| formula | space group | case | functional | remark | result |
|---|---|---|---|---|---|
| Sc2Cu3YS6 | #157 | - | HISS | - | calculated band gap by HISS 2.52 eV; calculated excess of the least direct gap over the band gap by HISS 0.70 eV |
| AlAsO3 | R-3 | - | DFT (r2SCAN) | - | net magnetic moment 0.00 μB/atom |
| TaLuC2(10-14) | #166 | - | DFT (r2SCAN) | - | surface energy 1.55 J/m2 |
| CdI2-type SiS2(0001) | - | - | r2SCAN+D4 | - | surface energy 0.13 J/m2 |
| K2ZnV2O7 | P42/mnm | (101) surface | r2SCAN+rVV10 | - | surface energy 0.56 J/m2 |
| NaK2AsSeS3 | #8 | - | DFT (r2SCAN) | - | formation energy -0.98 eV/atom |
| Ir3Sr2Sb | #166 | - | DFT (r2SCAN) | - | volume 20.4 Å³/atom |
| Sr2Ba3Ge2N6(001) | #12 | - | DFT (r2SCAN) | perhaps lowered by a distortion | surface energy 1.16 J/m2 |